Task: estimate the HISS result for monoclinic Hf₃Ti₂TaN₆ (010) [C2/m, No. 12] (4.7 Å thick).
Answer: computed Eg 0.00 eV

Q: What does HSE06 give for hexagonal Y₂IrGa₃ (101̄0) [P6₃/mmc, No. 194] (14.1 Å thick)?
A: The computed Eg is 0.00 eV.

Q: What does r²SCAN+D3(BJ) give for a 2D sheet of rhombohedral Hf₃ZrS₈ [R3̄m, No. 166] (N = 2 layers)?
A: The computed Eg is 1.45 eV.

Task: estimate the HISS result for orthorhombic FeCoSi (010) [Pnma, No. 62] (3.7 Å thick).
Answer: computed Eg 0.00 eV

Q: What does HSE06 give for Ba2MgCd [P4/mmm]?
A: The computed Eg is 0.00 eV.

Task: estimate the HSE03 result for orthorhombic HfTi₃Ga₂ (110) [Pmc2₁, No. 26] (9.5 Å thick).
Answer: computed Eg 0.00 eV

Q: What does r2SCAN give for the (010) surface of CdZn3S2Se2 [Cm] (5.9 Å film)?
A: The computed Eg is 2.43 eV.

Q: What does HSE12s give for trigonal CV₂ [P3̄m1, No. 164]?
A: The computed Eg is 0.00 eV.
In experiments on VC0.5 (alloy, orthorhombic, Pbcn), the band gap is 0 eV (a metal, no gap).

Q: What does PBEsol give for monoclinic RbKSb₂S₄ [C2, No. 5]?
A: The computed Eg is 1.50 eV.

Task: estimate the PBE0 result for monoclinic CsRb₃Li₂Sb₂ [Pm, No. 6].
Answer: computed Eg 1.96 eV

Task: estimate the HSE06 result for rhombohedral Pd₆TeS₅ [R32, No. 155].
Answer: computed Eg 0.00 eV

Q: What does PBEsol give for Ca2Sc3InO8 [Cm]?
A: The computed Eg is 2.99 eV.

Task: estimate the HSE12s result for orthorhombic V₂AuS₄ (110) [Imm2, No. 44] (12.3 Å thick).
Answer: computed Eg 0.59 eV

Q: What does PBEsol give for trigonal TaWN₂ (112̄0) [P3m1, No. 156] (7.5 Å thick) (remark: doubtful: the cells may differ in a second way, such as a distortion that only some of them made, so their differences needn't come from the stated change)?
A: The computed Eg is 0.00 eV.

Task: estimate the r²SCAN-L result for rhombohedral Sc₂O₃ (scandium sesquioxide) [R3̄c, No. 167].
Answer: computed Eg 4.33 eV
When Sc2O3 (Ia-3) is measured, the band gap is 6.0 eV (approximate).

Q: What does SCC-DFTB (tight binding) give for tetragonal Ag₄Si (001) [P4̄2₁c, No. 114] (8.6 Å thick)?
A: The computed Eg is 0.00 eV.